formula & system & method & remark & dissociation energy at 0 K [eV] \\
\hline
the gas-phase dissociation Ta(NtBu)(NEtMe)⁻ → Ta(NtBu)⁻ + NEtMe & - & ωB97M-V//ωB97X-D3(BJ) & not checked against measurements & 3.95 \\
reaction CFClBrI⁺(g) → CClBrI⁺(g) + F(g) & - & ωB97M-V//ωB97X-D3(BJ) & not checked against measurements & 2.44 \\
the gas-phase dissociation SiH2F(NsBu2)⁺ → SiHF(NsBu2) + H⁺ & - & ωB97M-V//ωB97X-D3(BJ) & not checked against measurements & 9.54 \\
gas-phase dissociation MoCpCl⁻ → MoCp⁻ + Cl & - & ωB97M-V//ωB97X-D3(BJ) & not checked against measurements & 5.28 \\
the gas-phase dissociation SnBrI⁺ → SnI + Br⁺ & - & ωB97M-V//ωB97X-D3(BJ) & not checked against measurements & 5.85 \\
formation of the Cl⁺ fragment ion from gaseous NFCl⁺ by neutral loss of NF & - & ωB97M-V//ωB97X-D3(BJ) & not checked against measurements & 4.39 \\
formation of the Cl⁺ fragment ion from gaseous MoSCl⁺ by neutral loss of MoS & - & ωB97M-V//ωB97X-D3(BJ) & not checked against measurements & 9.17 \\
the gas-phase dissociation SiCpCl3⁻ → SiCl3 + Cp⁻ & - & ωB97M-V//ωB97X-D3(BJ) & not checked against measurements & 1.84 \\
gas-phase dissociation Al(NMe2)3⁺ → Al(NMe2)2⁺ + NMe2 & - & ωB97M-V//ωB97X-D3(BJ) & not checked against measurements & 2.68 \\
gas-phase dissociation SiH3(dmae)⁺ (rearranged) → SiH3 + dmae⁺ (rearranged) & dmae: 2-dimethylaminoethoxo & ωB97M-V//ωB97X-D3(BJ) & not checked against measurements & 1.97 \\
dissociation of C2H3Cl⁺ into CHCl and CH2⁺ in the gas phase & parent molecule: chloroethylene & ωB97M-V//ωB97X-D3(BJ) & not checked against measurements; a ground state's spin is unsure & 7.55 \\
the gas-phase dissociation Mo(vinyl)F5⁻ → MoF5⁻ + C2H3 & - & ωB97M-V//ωB97X-D3(BJ) & not checked against measurements & 1.75 \\
reaction BrNO⁺(g) → NBr⁺(g) + O(g) & - & ωB97M-V//ωB97X-D3(BJ) & not checked against measurements & 6.10 \\
removal of one neutral chlorine atom from gaseous SnCl4⁻ to leave SnCl3⁻ & - & ωB97M-V//ωB97X-D3(BJ) & not checked against measurements & 1.90 \\
gas-phase dissociation MoO(Me-amd)2⁻ → MoO(Me-amd)⁻ + Me-amd & Me-amd: N,N'-dimethylacetamidinato & ωB97M-V//ωB97X-D3(BJ) & not checked against measurements; a ground state's spin is unsure; the ion is at best metastable; a dipole-bound anion wouldn't show in this basis & 3.70 \\
removal of one neutral chlorine atom from gaseous ZrCl3(NC4H8)⁻ to leave ZrCl2(NC4H8)⁻ & ligand: pyrrolidino & ωB97M-V//ωB97X-D3(BJ) & not checked against measurements & 5.26 \\
gas-phase dissociation HBr⁻ (in loosely held pieces) → Br + H⁻ & - & ωB97M-V//ωB97X-D3(BJ) & not checked against measurements; the ion is at best metastable & 2.64 \\
gas-phase dissociation CoCp(CO)2⁺ → Co(CO)2 + Cp⁺ & - & ωB97M-V//ωB97X-D3(BJ) & not checked against measurements; unsure, as CCSD(T) disagrees; the double hybrid and the other functionals disagree; may be wrong, to judge by measurements & 4.80 \\
gas-phase dissociation ZrF(NMe2)2⁻ → Zr(NMe2)2 + F⁻ & - & ωB97M-V//ωB97X-D3(BJ) & not checked against measurements; a ground state's spin is unsure; spin-contaminated & 3.86 \\
TaS2⁻(g) → TaS(g) + S⁻(g) & - & ωB97M-V//ωB97X-D3(BJ) & not checked against measurements; spin-contaminated; a ground state's spin is unsure & 5.43 \\
gas-phase dissociation Ru(Me-amd)(CO)2⁻ → Ru(CO)2 + Me-amd⁻ & Me-amd: N,N'-dimethylacetamidinato & ωB97M-V//ωB97X-D3(BJ) & not checked against measurements & 3.84 \\
gas-phase dissociation MoMe(CO)2⁺ → Mo(CO)2 + CH3⁺ & - & ωB97M-V//ωB97X-D3(BJ) & not checked against measurements; a ground state's spin is unsure & 5.34 \\
dissociation of Ru(C2H4)(CO)⁺ into Ru(CO) and C2H4⁺ in the gas phase & - & ωB97M-V//ωB97X-D3(BJ) & not checked against measurements; unsure, as CCSD(T) disagrees & 4.74 \\
unimolecular decomposition of isolated Y(OH)⁺ to OH and Y⁺ & - & ωB97M-V//ωB97X-D3(BJ) & not checked against measurements; a ground state's spin is unsure; spin-contaminated & 5.56 \\